Calculated properties

compound; space group; case; method; remark; result
Fe₃Pt₃Pd₂Ni₄; Pmm2; -; DFT-PBEsol; -; "D(E) averaged from about 0.4 eV below to about 0.4 eV above EF 0.948 states/eV per atom; spin polarization around the Fermi energy -51.50 %; largest single-site spin moment (m_max) 3.189 Bohr magnetons"
Ag₃Cu₃Sn₂; Pm; -; DFT-PBE; -; D(E) averaged from about 0.4 eV below to about 0.4 eV above EF 0.260 states/eV per atom
niobium monocarbide; I4/mmm; substitutional Ti on the Nb site, -0.8% (001) epitaxial strain, dopant fraction 1/16; rev-vdW-DF2; -; D(E) averaged from about 0.4 eV below to about 0.4 eV above EF 0.351 states/eV per atom
TaSiC2; R3m; -; rev-vdW-DF2; -; D(E) averaged from about 0.4 eV below to about 0.4 eV above EF 0.335 states/eV per atom
ordered Al₀.₇₅In₀.₂₅; I4/mmm; -; DFT-PBEsol; doubtful; D(E) averaged from about 0.4 eV below to about 0.4 eV above EF 0.449 states/eV per atom
Zr₂CSe; R3̄m; neutral vacancy on the C sublattice, 28-site supercell; DFT-PBEsol; -; D(E) averaged from about 0.4 eV below to about 0.4 eV above EF 0.462 states/eV per atom
NiCuSb₂; P3̄m1; substitutional Al on the Ni site, doped with 25% aluminum; DFT (LDA); -; D(E) averaged from about 0.4 eV below to about 0.4 eV above EF 0.404 states/eV per atom
Sn3SiGe4; P3m1; -; SCAN; -; D(E) averaged from about 0.4 eV below to about 0.4 eV above EF 0.149 states/eV per atom
ordered Hf₀.₂₅Ti₀.₇₅N; P4/mmm; -; DFT-PBEsol; -; D(E) averaged from about 0.4 eV below to about 0.4 eV above EF 0.398 states/eV per atom
parkerite-type Pd₃Bi₂Se₂; -; -; DFT (r2SCAN); -; D(E) averaged from about 0.4 eV below to about 0.4 eV above EF 0.314 states/eV per atom
ZrPtSe₃Te; P3m1; neutral vacancy on the Pt sublattice, 24-site supercell; PBE+D3(BJ); -; D(E) averaged from about 0.4 eV below to about 0.4 eV above EF 0.345 states/eV per atom
PdNiGeSi; Pmm2; -; DFT-PBEsol; -; D(E) averaged from about 0.4 eV below to about 0.4 eV above EF 0.294 states/eV per atom